Computed values

Within r2SCAN+rVV10, Tl<sub>3</sub>Rb<sub>3</sub>As<sub>2</sub> (Cmcm, no. 63) is found to have a real part ε<sub>1</sub> of the complex permittivity for 633 nm light of 7.8 and an imaginary dielectric function ε<sub>2</sub>(633 nm) of 9.4.

Within r²SCAN, Nb<sub>5</sub>Sc (Cmmm, no. 65) is found to have a real part ε<sub>1</sub> of the complex permittivity for 633 nm light of -9.3 and an imaginary dielectric function ε<sub>2</sub>(633 nm) of 15.

Within r²SCAN, Ru<sub>3</sub>Ti<sub>2</sub>Sc (P4/mmm, no. 123) is found to have a real part ε<sub>1</sub> of the complex permittivity for 633 nm light of 15 and an imaginary dielectric function ε<sub>2</sub>(633 nm) of 37.

Zn<sub>3</sub>Au<sub>2</sub>Ba (C2/m, no. 12) was studied in r²SCAN, where its real part ε<sub>1</sub> of the complex permittivity for 633 nm light equals -13 and its imaginary dielectric function ε<sub>2</sub>(633 nm) equals 15.

Within r²SCAN, MnTiSc<sub>2</sub>Si<sub>2</sub> (P-4m2, no. 115) is found to have a real part ε<sub>1</sub> of the complex permittivity for 633 nm light of 3.3 and an imaginary dielectric function ε<sub>2</sub>(633 nm) of 18.

Within r²SCAN, BiZnTi<sub>4</sub> (Cmmm, no. 65) is found to have a real part ε<sub>1</sub> of the complex permittivity for 633 nm light of 5.0 and an imaginary dielectric function ε<sub>2</sub>(633 nm) of 21.

Within r²SCAN, MoTaN (P4/nmm, no. 129) is found to have a real part ε<sub>1</sub> of the complex permittivity for 633 nm light of 4.1 and an imaginary dielectric function ε<sub>2</sub>(633 nm) of 19.

Within r²SCAN, PtRhSb<sub>4</sub> (P2<sub>1</sub>/c, no. 14) is found to have a real part ε<sub>1</sub> of the complex permittivity for 633 nm light of 16 and an imaginary dielectric function ε<sub>2</sub>(633 nm) of 28.